Rh-on-Rh(111) thermal ALD (precursor: Rh(EtCp)(1,3-CHD), reactant: H$_{2}$), doses: 10 Pa for 2 s then 100 Pa for 10 s, with 5 s purges, chd: 1,3-cyclohexadiene; a mean-field microkinetic model on r2SCAN+rVV10//rev-vdW-DF2 (worse than guessing on published processes) (remark: this model missed its lab check; the model has no sink for the precursor's carbon, so any that stays limits growth; the slab's lower magnetic state isn't used; self-limited growth); net Rh growth per cycle (300 °C) 2.7 atoms/nm²; net Rh growth per cycle (400 °C) 2.1 atoms/nm²